{"formula": "amorphous oxide of Ga and Zn in the atomic ratio 5:1", "case": "O atom (bonded to 3 Ga at 1.87 to 1.91 Å), defect-free, quenched sample 6", "xc": "r2SCAN with semicore states", "remark": "such values missed their lab check; a learned potential made the glass", "C_Q(¹⁷O) [MHz]": 6.39}
{"formula": "amorphous In-Ga-Zn oxide (In:Ga:Zn = 1:4:1)", "case": "O atom (bonded to 1 In and 3 Ga; 2.94 Å from the defect) at an O vacancy (charge 0; the missing O was bonded to 1 In and 2 Ga; nearest metals Ga at 1.8 Å, In at 1.8 Å, Ga at 2.6 Å, Ga at 3.3 Å and Ga at 3.3 Å)", "xc": "r2SCAN", "remark": "such values missed their lab check; a learned potential made the glass", "C_Q(¹⁷O) [MHz]": 3.51, "electric field gradient asymmetry parameter": 0.39}
{"formula": "a-In–Ga–Zn–O with cation ratio In:Ga:Zn = 5:1:6", "case": "O atom (bonded to 2 In and 3 Zn; 2.72 Å from the defect) at an O vacancy holding two H (charge +2; as one H on metal and a hydroxyl; the missing O was bonded to 1 In and 2 Zn; nearest metals Zn at 1.9 Å, Zn at 2.0 Å, In at 2.2 Å, Zn at 2.7 Å and Zn at 3.1 Å)", "xc": "r2SCAN", "remark": "such values missed their lab check; a learned potential made the glass", "C_Q(¹⁷O) [MHz]": 2.10, "electric field gradient asymmetry parameter": 0.60}
{"formula": "a-In–Ga–Zn–O with cation ratio In:Ga:Zn = 1:3:6", "case": "O atom (neighbours Zn at 1.89 Å (which has 4 O), Zn at 1.91 Å (4 O), Ga at 2.15 Å (4 O), In at 2.44 Å (4 O); 3.12 Å from the defect) at an O vacancy holding one H (charge -1; as H on metal; the missing O was bonded to 1 In, 1 Ga and 2 Zn; nearest metals Zn at 1.9 Å, Zn at 2.0 Å, Ga at 2.0 Å, In at 2.2 Å and Zn at 2.8 Å)", "xc": "LAK on r2SCAN geometries", "remark": "such values missed their lab check; a learned potential made the glass; it may ionize in a larger cell; metals trap two of the electrons, and in HSE06 such forms are almost never as stable as charge +1", "C_Q(¹⁷O) [MHz]": 3.08, "electric field gradient asymmetry parameter": 0.54}
{"formula": "a-In–Ga–Zn–O with cation ratio In:Ga:Zn = 1:1:4", "case": "O atom (bonded to 1 In and 3 Zn; 2.82 Å from the defect) at an O vacancy with one H 4.2 Å away (charge -1; as H on metal; the missing O was bonded to 1 In and 3 Zn; the metals nearest to the vacant site are Ga at 1.5 Å, In at 1.8 Å, Zn at 2.5 Å, Zn at 2.6 Å and Zn at 3.3 Å)", "xc": "LAK on r2SCAN geometries", "remark": "such values missed their lab check; a learned potential made the glass; metals trap two of the electrons, and in HSE06 such forms are almost never as stable as charge +1", "C_Q(¹⁷O) [MHz]": -1.82}
{"formula": "a-In–Ga–Zn–O with cation ratio In:Ga:Zn = 2:1:3", "case": "O atom (bonded to 1 In, 1 Ga and 2 Zn; 2.85 Å from the defect) at an O vacancy holding two H (charge 0; as two H on metals; the missing O was bonded to 2 In and 2 Zn; nearest metals In at 2.2 Å, In at 2.2 Å, Zn at 2.4 Å, Zn at 3.1 Å and Zn at 3.1 Å)", "xc": "LAK on r2SCAN geometries", "remark": "such values missed their lab check; a learned potential made the glass", "C_Q(¹⁷O) [MHz]": -2.32}
{"formula": "amorphous In-Ga-Zn oxide (In:Ga:Zn = 3:1:1)", "case": "O atom (bonded to 2 In and 1 Ga at 1.84 to 2.19 Å), defect-free, quenched sample 8", "xc": "r2SCAN with semicore states", "remark": "such values missed their lab check; a learned potential made the glass", "C_Q(¹⁷O) [MHz]": 4.63}
{"formula": "amorphous oxide of In and Zn in the atomic ratio 2:1", "case": "O atom (bonded to 1 In and 3 Zn at 1.93 to 2.27 Å), defect-free, quenched sample 8", "xc": "r2SCAN with semicore states", "remark": "such values missed their lab check; a learned potential made the glass; the sign means little, as η is near 1", "C_Q(¹⁷O) [MHz]": 1.93}